First-principles data

rev-vdW-DF2 run on amorphous SiO2 with a surface OH density of 4.1 nm⁻², band of the symmetric C-H stretch of CH2 bonded to C and Si (one mode per cell) at the reacting site before the step O-H* + O-Si(nPr)Cl2* → (O)2Si(nPr)Cl* + HCl (earlier: Si(nPr)Cl3 binds at O-H and loses Cl as HCl), simulation cell of 1.5 nm² (remark: not checked against measurements; one small patch, and a learned potential made the glass) finished: infrared intensity I⊥ (per cell, field perpendicular to the surface plane) = 0.0 km/mol
rev-vdW-DF2 run on amorphous InGaZnO4 with 6.9 OH per nm², band of the symmetric Sn-C stretch of CH3 bonded to Sn (one mode per cell) at the reacting site after the step O-SnMe3* + H2O → O-SnMe2(OH)* + CH4 (earlier: SnMe4 binds at O-H and loses Me as CH4), 1.2 nm² cell (remark: not checked against measurements; one small patch, and a learned potential made the glass; the product may have lower forms) finished: infrared intensity I⊥ (per cell, field perpendicular to the surface plane) = 4.6 km/mol
GGA-PBEsol run on hydroxylated m-HfO2(-111) with 2.3 terminal and 2.3 bridging OH groups per nm², band of the bend of OH bonded to two Hf (mixed with the Si-O stretch of O bonded to Hf and Si; the higher in wavenumber of 2 such; one mode per cell) at the reacting site after the step O-H* + SiMe3Cl → O-SiMe3* + HCl, simulation cell of 1.3 nm² (remark: not checked against measurements; the product may have lower forms) finished: infrared intensity I⊥ (per cell, field perpendicular to the surface plane) = 30 km/mol
rev-vdW-DF2 run on pristine Ru(0001), band of the bend of CH bonded to two C and Ru (the 7th highest in wavenumber of 7 such; one mode per cell) at the reacting site after the step C5H5* → C5H4* + H* (earlier: Cp is adsorbed alone), simulation cell of 1.0 nm² (remark: not checked against measurements; the product may have lower forms) finished: infrared intensity I⊥ (per cell, field perpendicular to the surface plane) = 0.0 km/mol
rev-vdW-DF2 run on β-Si3N4(0001) with 6.0 NH2 and 6.0 NH per nm², band of the Si-N stretch of NH2 bonded to Si (2 modes per cell) at the reacting site after the step N-H* + Si(nPr)Cl3 → N-Si(nPr)Cl2* + HCl, 1.5 nm² cell (remark: not checked against measurements; the product may have lower forms) finished: infrared intensity I⊥ (per cell, field perpendicular to the surface plane) = 27 km/mol
GGA-PBEsol run on otherwise H-covered Si(001)-2×1, band of the antisymmetric C-H stretch of CH3 bonded to Si (2 modes per cell) at the reacting site after the step SiH3CH3(g) → SiH3* + CH3* (at the two atoms of one dimer (bare Si and bare Ge)), 2.4 nm² cell (remark: not checked against measurements; the product may have lower forms; rough, from few k-points) finished: infrared band strength per cell, summed over the two in-plane axes = 0.9 km/mol
GGA-PBEsol run on Mo(110), with half a layer of O in threefold hollows (2×1), band of the symmetric Mo-O stretch of O bonded to three Mo (8 modes per cell), 1.1 nm² cell (remark: not checked against measurements) finished: infrared intensity I⊥ (per cell, field perpendicular to the surface plane) = 34 km/mol
rev-vdW-DF2 run on GaN(10-10), with one NH2 on each top Ga and one H on each top N, band of the symmetric N-H stretch of weakly hydrogen-bonded NH2 bonded to Ga and Hf (one mode per cell) at the reacting site after the step N-H* + HfCl4 → N-HfCl3* + HCl, 1.0 nm² cell (remark: not checked against measurements; the product may have lower forms) finished: infrared intensity I⊥ (per cell, field perpendicular to the surface plane) = 1.3 km/mol